First-principles data

| Crystal | Symmetry | Functional | Result |
|---|---|---|---|
| cubic WAl | No. 227 | r2SCAN | volume per atom 15.0 Å³/atom |
| rhombohedral Ga6Si5 | No. 167 | r2SCAN+D3(BJ)-ATM | volume per atom 18.6 Å³/atom |
| orthorhombic InGaAl3Sb5 | No. 44 | HSE06 | electron band mass 0.10 m_e |
| In3GaNSb3 | R3m | PBEsol | elastic constant C33 101.5 GPa; elastic constant C44 18.58 GPa; Poisson's ratio νH in the Hill approximation 0.347; Vickers hardness (empirical model) 2.604 GPa; longitudinal sound speed in the polycrystalline material 3.527 km s⁻¹; aggregate shear-wave velocity VS 1.709 km s⁻¹ |